At the r²SCAN level, Cr2MnSb3 (P-3m1) shows a magnetic moment per atom of 1.56 μB/atom.
According to SCAN, orthorhombic Al-Mo-Co compound AlMoCo$_2$ (Cmmm) has an electronic density of states near the Fermi level (within about 0.2 eV) of 0.654 states/eV per atom and a mean magnitude of the group velocity on the Fermi surface of 3.117 10⁵ m/s.
According to LDA, MgAl (R-3m) (-3% uniaxial strain along [1-100]) has a volume per atom of 18.3 Å³ per atom.
At the PET-OMat-S (machine-learned potential) level, trigonal MgCd$_5$S$_6$ (magnesium cadmium sulfide) (P31m) (+2% uniaxial strain along [0001]) shows an elastic strain energy of 1.940 meV/atom and a uniaxial stress σ (positive in tension) of 1.255 GPa.